formula, space group, system, experiment, functional, remark, result
Ca3LuNP2, Immm, -, -, PBEsol, -, θ_D from elastic constants 425.2 K
HfCrRuAl, F-43m, +2.4% biaxial strain in the (111) plane, -, r²SCAN+SOC, -, max. atomic spin moment m_s 3.294 μB; largest orbital moment magnitude on any atom 0.031 μB
Ir2CoNiAl4, P4/mmm, -, -, MACE-MPA-0 (machine-learned potential), -, volume per atom 12.8 Å^3/atom
ordered La2Ni3PtSi0.5Ge3.5, I-42m, -, -, PBEsol, -, elastic constant C33 193.2 GPa; elastic constant C44 74.96 GPa; VRH Poisson's ratio 0.330
Cu9Hg2Ge, P4/mmm, -, -, r2SCAN, doubtful, VRH shear modulus G 43.96 GPa; VRH Poisson's ratio 0.355; polycrystalline longitudinal elastic wave velocity v_l 4.236 km/s; transverse acoustic velocity v_T in polycrystalline form 2.010 km/s; θ_D from elastic constants 284.1 K
In3BP4, Imm2, -1.2% biaxial strain in the (001) plane, -, PET-MAD-S 1.6 (machine-learned potential), -, energy difference ΔE with respect to the unstrained lattice 1.419 meV atom⁻¹; mean in-plane stress (negative in compression) -0.859 GPa
Ti5Al2CN2, R-3m, -, -, MACE-MPA-0 (machine-learned potential), -, elastic constant C44 121.2 GPa; VRH Poisson's ratio 0.216; polycrystalline longitudinal elastic wave velocity v_l 8.488 km/s; transverse acoustic velocity v_T in polycrystalline form 5.106 km/s; θ_D from elastic constants 721.1 K
MgSc2SnO, P4/mmm, -, -, vdW-DF-C09, doubtful: it includes the strain energy of another functional's geometry, heat of formation -1.27 eV atom⁻¹
PdF2-type NiF2, Pa-3, -, "NiF2 (rutile, P42/mnm): ordered moment = 2 μB (for Ni)", r2SCAN, -, max. atomic spin moment m_s 1.777 μB
Sc2TiN3, Cmmm, -, -, PBEsol, -, transverse acoustic velocity v_T in polycrystalline form 6.227 km/s; θ_D from elastic constants 936.1 K
Mo2V2C3, R3m, at 16 GPa, -, PBEsol, -, average DOS within approximately ±0.2 eV of the Fermi level 0.544 states/eV per atom
MgCoPb, P4/nmm, -, -, PBEsol, -, elastic constant C33 130.3 GPa; elastic constant C44 9.92 GPa; VRH Poisson's ratio 0.342